Calculated properties

Calculations on WPO4F (space group C2/c) (+1% biaxial strain in the (001) plane) with PBEsol yield a DOS within ~0.4 eV of EF of 0.703 states/eV per atom, a strain energy of 0.793 meV/atom and an average in-plane normal stress (+ tensile, − compressive) of 1.253 GPa. Calculations on ordered Ge0.2Si0.8 (space group I41/amd, No. 141) with PBEsol yield a compression modulus of 89 GPa.